{"formula": "WMnCo2", "sg": "P4/mmm, No. 123", "xc": "r2SCAN meta-GGA", "mean atomic volume [Å³ per atom]": 12.8}